{"compound": "(101) surface of α-cristobalite SiO₂ bearing 2.4 trimethylsiloxy and 2.4 OH groups per square nanometer", "system": "C atom (in C2HF3O2; bonded to 3 F and C) of reacted CF3COOH (turned into C3H4F3O2 (with CH3 from the slab, on Si)), coverage 0.61 × 10¹⁴ cm⁻²", "method": "PBEsol ΔSCF on r2SCAN+rVV10 geometries", "remark": "not checked against measurements; one of several forms of this termination; other products may be lower", "core-level C 1s binding-energy shift (relative to C bonded to 3 F and C in gaseous CF3COOH) [eV]": -2.03}